Calculated properties

NbNiSi (P4222) by SevenNet-0 (machine-learned potential) => formation energy from the elements -0.20 eV/atom
Pb2CoZnO4 (P4/mmm) by rVV10 => formation energy from the elements -1.02 eV/atom
Cu4SnN4 (P-43m) by PET-MAD-S 1.6 (machine-learned potential) => formation energy from the elements 0.70 eV/atom
Co2FeZn (P4/mmm) by MACE-MPA-0 (machine-learned potential) => formation energy from the elements -0.05 eV/atom
rhombohedral CdZn2Al2O6 (cadmium zinc aluminum oxide) (No. 160) by PBE (remark: doubtful: it includes the strain energy of another functional's geometry) => formation energy from the elements -1.99 eV/atom
orthorhombic La2O3 (lanthanum oxide) (No. 60) by MACE-MPA-0 (machine-learned potential) => formation energy from the elements -3.56 eV/atom; vs expt.: La2O3 (A-type (hexagonal), P-3m1): formation enthalpy = -1793 kJ/mol (298.15 K, combustion calorimetry)
tetragonal ScIrSi3 (scandium iridium silicide) (No. 107) by PBEsol => formation energy from the elements -0.68 eV/atom
rhombohedral Ag2Cr3BiO8 (silver chromium bismuth oxide) (No. 166) by PBE+U => formation energy from the elements -1.64 eV/atom
trigonal Pb6C5Ge (No. 156) by rev-vdW-DF2 => formation energy from the elements 1.32 eV/atom
InGa7N8 (P3m1) by PET-MAD-S 1.6+D3(BJ) (machine-learned potential) => formation energy from the elements -0.62 eV/atom
trigonal YAlBN3 (No. 156) by PET-OMat-S (machine-learned potential) => formation energy from the elements -0.74 eV/atom
trigonal AuGaSe2 (gold gallium selenide) (No. 156) by PBEsol => formation energy from the elements -0.18 eV/atom
monoclinic ordered W0.5Mo0.5S2 (No. 6) by optB88-vdW => formation energy from the elements -0.85 eV/atom
rhombohedral GeVCSn (No. 160) by rev-vdW-DF2 => formation energy from the elements 0.38 eV/atom
rhombohedral ordered Hf0.75Ti0.25N (No. 166) by MACE-MPA-0 (machine-learned potential) => formation energy from the elements -1.80 eV/atom
orthorhombic AlBAs2 (No. 51) by SCAN (remark: doubtful: it includes the strain energy of another functional's geometry) => formation energy from the elements 0.31 eV/atom
TiGe3C4 (P3m1) by PBE (remark: doubtful: it includes the strain energy of another functional's geometry) => formation energy from the elements 0.35 eV/atom
trigonal LaSc2N3 (lanthanum scandium nitride) (No. 164) by MACE-MPA-0+D3(BJ) (machine-learned potential) => formation energy from the elements -1.79 eV/atom
ZrTi2VSi8 (Pmm2) by PBEsol => formation energy from the elements -0.61 eV/atom
tetragonal AgLiO (silver lithium oxide) (No. 123) by PBE => formation energy from the elements -0.93 eV/atom
tetragonal Cr3Ni2Ge (chromium nickel germanide) (No. 122) by PBE => formation energy from the elements 0.06 eV/atom
LiHgC12 (P6/mmm) by MACE-MPA-0 (machine-learned potential) (remark: doubtful: it relaxed to a cell whose proportions differ from the given one's by over 8%) => formation energy from the elements -0.10 eV/atom
monoclinic HfW2TiSi4 (hafnium tungsten titanium silicide) (No. 6) by LDA (remark: doubtful: it includes the strain energy of another functional's geometry) => formation energy from the elements -0.42 eV/atom
L12 Ag3Au (Pm-3m) by PBE => formation energy from the elements -0.05 eV/atom
trigonal KTlI2 (potassium thallium iodide) (No. 164) by RPBE => formation energy from the elements -1.17 eV/atom
tetragonal ordered Sn0.5Ge0.5S (No. 123) by rSCAN => formation energy from the elements -0.24 eV/atom
monoclinic CoRuGeSi (No. 4) by PBE => formation energy from the elements -0.37 eV/atom
monoclinic SnGe4Si (No. 5) by revPBE => formation energy from the elements 0.18 eV/atom
cubic RuSi2 (ruthenium silicide) (No. 225) by SCAN (remark: doubtful: it includes the strain energy of another functional's geometry) => formation energy from the elements -0.24 eV/atom; vs expt.: RuSi2 (phase not stated): formation enthalpy = -16 kcal/mol (298 K)
cubic Rb3BiCl6 (rubidium bismuth chloride) (No. 225) by LDA => formation energy from the elements -1.68 eV/atom
PdNiB2 (Pmn21) by revTPSS (remark: doubtful: it includes the strain energy of another functional's geometry) => formation energy from the elements -0.16 eV/atom
orthorhombic Sn2HfTiO6 (tin hafnium titanium oxide) (No. 38) by r2SCAN => formation energy from the elements -2.63 eV/atom